Computed values

* perovskite gadolinium scandium oxide, -1% [001] uniaxial strain: r2SCAN net magnetization 1.4 μB/atom
* cubic HfFe₅ (space group F4̄3m), pressurized to 7.5 GPa: LDA net magnetization 1.4 μB/atom
* orthorhombic RhNiAg₄ (space group Pmmm), at the lattice parameters of RhPdAg₄: HSE06 net magnetization 0.3 μB/atom
* tetragonal Au₂MnGeS₄ (space group I4̄): HISS net magnetization 0.0 μB/atom
* orthorhombic V₃Pd₆ZnCd₂ (space group Cmmm): r2SCAN net magnetization 0.4 μB/atom
* orthorhombic Co₃Cu₂Ge (space group Cmmm): PBEsol net magnetization 0.5 μB/atom
* Mn2PtGe (space group P4/mmm), -3.6% uniaxial strain along [100], other dimensions held: WC net magnetization 1.5 μB/atom
* orthorhombic Fe₉Zn₂Cd (space group Cmmm): rev-vdW-DF2 (remark: doubtful) net magnetization 0.8 μB/atom
* tetragonal TiMoPt₆ (space group P4/mmm): r2SCAN net magnetization 0.3 μB/atom
* rhombohedral Ba₂LaRuO₆ (space group R3̄), +2% [0001] uniaxial strain: HSE06 (remark: not the ground state) net magnetization 0.3 μB/atom
* tetragonal CrAu₂Pd (space group P4/mmm): HSE06 net magnetization 1.1 μB/atom
* trigonal Fe₇Al₂ (space group P3̄m1), pressurized to 3 GPa: HSE06 net magnetization 2.1 μB/atom